Computed values

DFT-HSE06 predicts that the (10-13) surface of TiBr2 in P-3m1 (ending in Br over Br, Ti and Br, from the bulk band edges) has a CBM depth below vacuum of 3.24 eV. r2SCAN with HSE06 band edges predicts that Va_Sr in SrO3 in #41 (chemical potentials set by the host's decomposition products) (remark: further charges may be stable) has a ΔHf (EF = E_VBM + Eg/2) of 0.32 eV. DFT-HSE06 predicts that Cr on Nb's site in Sr2InNbO6 in P21/c (remark: further charges may be stable) has a (0/+) level relative to the valence band maximum of 0.84 eV, a (0/+) level's depth below the conduction band minimum of 4.43 eV, a (−/0) level relative to the valence band maximum of 1.48 eV, a (−/0) level's depth below the conduction band minimum of 3.80 eV, a (2−/−) level relative to the valence band maximum of 2.52 eV and a (2−/−) level's depth below the conduction band minimum of 2.76 eV. r2SCAN+U predicts that the NiSn(SO4)2(100) surface in #12 (half a plane of O termination above O) has a surface energy σ of 0.38 J m⁻². DFT-r2SCAN predicts that the Ti3TaC4(110) surface in #221 (half a plane of Ti2C2 termination above TiTaC2) has a vertical relaxation of surface titanium (negative towards the centre of the slab) of -0.23 Å and a vertical relaxation of surface carbon (negative towards the centre of the slab) of -0.13 Å. DFT-r2SCAN predicts that the LaAu2Si2(101) surface in #139 (Au termination above Si and, on the other side, La termination above Au) has a surface energy γ̄ (mean of top and bottom surfaces) of 1.20 J m⁻² and an average of the principal surface stresses (mean of both faces, tension positive) of 1.7 N/m. r2SCAN with HSE06 band edges gives Cl on S's site in Zn3P2S8 in P-4n2 (site 8i at 0.03 0.24 0.37, in the growth that favours it most) (remark: further charges may be stable) a defect formation energy at the valence band maximum (q = +1) of -0.25 eV, a defect formation energy at the valence band maximum (q = 0) of 1.50 eV and a defect formation energy at the valence band maximum (q = -1) of 3.21 eV. DFT-r2SCAN gives the strontium metavanadate(010) surface in #62 (SrV2O6 termination above SrV2O6, from the bulk band edges) an ionization potential of 7.18 eV. DFT-r2SCAN gives a dilute solid solution of chromium in hcp aluminium in #194 (remark: it replaces Al) a solution energy E_sol (elemental solute reference) of -0.32 eV, a misfit volume ΔV of -4.8 Å³ per solute atom and an impurity magnetic moment of 3.1 μB. DFT-r2SCAN gives the rock-salt yttrium monoselenide(111) surface in #225 (half a plane of Se termination above Y) a work function of 4.31 eV. r2SCAN with HSE06 band edges predicts that N_B in Sr3BN3 in #123 (growth conditions giving the lowest defect formation energy) (remark: further charges may be stable) has a ΔHf (EF = E_VBM + Eg/2) of 1.73 eV. DFT-r2SCAN predicts that a random solid solution of Mo0.25Ga0.75P in #216 has a volume per atom of 20.2 Å^3/atom. DD-RSH-CAM gives S_Zn in zinc(II) sulfide in #156 (Wyckoff site 1b, x = 1/3, y = 2/3, z = 0.13) a (+/2+) level relative to the valence band maximum of 0.44 eV, a (+/2+) level's depth below the conduction band minimum of 3.66 eV, a (0/+) level relative to the valence band maximum of 1.12 eV, a (0/+) level's depth below the conduction band minimum of 2.97 eV, a (−/0) level relative to the valence band maximum of 2.47 eV and a (−/0) level's depth below the conduction band minimum of 1.63 eV. r2SCAN+rVV10 predicts that the Ni2Te(0001) surface in #164 (Te termination above Ni) has an energy per unit area to cleave the crystal of 29.7 meV Å⁻² and a scalar surface stress ½ Tr f (positive if tensile) of 0.1 N/m. DFT-r2SCAN gives Mg_Ti-F_O in rutile (titanium(IV) oxide) (remark: sensitive to the host's soft mode) an E(d = 3.49 Å) − E(nearest pair) for q = -1 (lowest found) of 0.37 eV, an E(d = 3.56 Å) − E(nearest pair) for q = -1 (lowest found) of 0.28 eV, an E(d = 4.08 Å) − E(nearest pair) for q = -1 (lowest found) of 0.32 eV, an E(d = 4.52 Å) − E(nearest pair) for q = -1 (lowest found) of 0.29 eV and an E(d = 4.57 Å) − E(nearest pair) for q = -1 (lowest found) of 0.30 eV. DFT-r2SCAN predicts that the (100) surface of MnCuAs in Pnma (ending in Mn over Cu) has a site-projected magnetic moment of the outermost Mn atoms of 3.98 μB. DFT-r2SCAN gives the skutterudite Rh2Ge3Se3(01-12) surface (Se termination above Ge, from the bulk band edges) a CBM depth below vacuum of 4.16 eV. r2SCAN with HSE06 band edges predicts that Pm_Cu in CuBSe2 in #33 (growth conditions giving the lowest defect formation energy) has a defect formation energy at the valence band maximum (q = +2) of 2.71 eV, a defect formation energy at the valence band maximum (q = +1) of 3.88 eV, a defect formation energy at the valence band maximum (q = 0) of 5.37 eV and a defect formation energy at the valence band maximum (q = -1) of 6.92 eV. DFT-r2SCAN gives the Sr3Sn2O7(111) surface in #63 (O termination above Sr, from the bulk band edges) a CBM depth below vacuum of 2.04 eV. DFT-r2SCAN predicts that the (100) surface of SrMg4Ag2 in P42/mnm (ending in half a plane of Sr over Mg) has a surface energy σ of 0.81 J m⁻². r2SCAN+rVV10 predicts that indium sesquitelluride in #12 has a monolayer electron affinity of 4.03 eV, a layer height h from lowest to highest nucleus of 5.28 Å, an interlayer d-spacing of the bulk of 7.48 Å and a shortest distance between atoms in adjacent layers of 4.03 Å. DFT-r2SCAN predicts that neutral Va_Nd in NdMg2Pd9 in #123 (under neodymium-rich conditions) has a ΔEf without atomic relaxation of 4.98 eV and a change in net magnetisation with 4f moments omitted of 0.0 μB. r2SCAN+rVV10 with HSE06 band edges gives H_i in Mg2In2Se5 in #164 (growth conditions giving the lowest defect formation energy) a defect formation energy at the valence band maximum (q = +1) of 0.31 eV and a defect formation energy at the valence band maximum (q = -1) of 2.83 eV. r2SCAN with HSE06 band edges predicts that Tb_Na in NaCuZrS3 in #63 (growth conditions giving the lowest defect formation energy) (remark: further charges may be stable) has a ΔHf (EF = E_VBM + Eg/2) of 0.26 eV. r2SCAN+rVV10 with HSE06 band edges gives Cd-site vanadium in ordered CdSe0.25S0.75 in #160 (Wyckoff site 3a, (x, y, z) = (0, 0, 0), atomic chemical potentials minimizing the defect formation energy) a ΔHf (EF = E_VBM + Eg/2) of 0.72 eV. DFT-HSE06 gives O_S in r-boron monosulfide in #166 a (−/0) level relative to the valence band maximum of 2.42 eV and a (−/0) level's depth below the conduction band minimum of 0.54 eV. DFT-r2SCAN gives the ZrRh3B(110) surface in #221 (ZrRhB termination above 2 Rh) a work function of 4.10 eV. r2SCAN with HSE06 band edges predicts that interstitial Si in Al2SiO5 in Pnnm has an emission bandwidth at 300 K for hole capture by a center of charge +1 of 0.83 eV. DFT-r2SCAN predicts that the Gd2Re3B6(110) surface in #15 (GdB termination above ReB) has a work function of 3.83 eV. DFT-r2SCAN gives the LaCr6S8(01-12) surface in #148 (half a plane of S termination above Cr) a surface energy σ of 0.61 J m⁻². r2SCAN+rVV10 predicts that Bi2Te2Se in R-3m has an E_exf of 18.3 meV Å⁻², a layer exfoliation energy (ΔE_exf) of 59 meV atom⁻¹ and a single-layer ionisation potential of 5.65 eV. r2SCAN with HSE06 band edges predicts that Al_Si in Zn2GeSiN4 in #4 (chemical potentials set by the host's decomposition products) (remark: further charges may be stable) has a defect formation energy at the valence band maximum (q = 0) of 2.29 eV and a defect formation energy at the valence band maximum (q = -1) of 2.98 eV.